Within r2SCAN meta-GGA, intermetallic PdCu6 (R-3m, No. 166) is found to have a density ρ of 9.62 g/cc, an energy above the convex hull of competing phases of 44 meV/atom, a cohesion energy of 3.93 eV per atom and a total DOS at the Fermi energy of 0.29 per eV per atom. the sodium nickel cobalt oxide NaNiCoO4 (P2/m, No. 10) (spin polarisation off) was studied in r2SCAN+U+rVV10, where its density ρ equals 4.68 g/cc.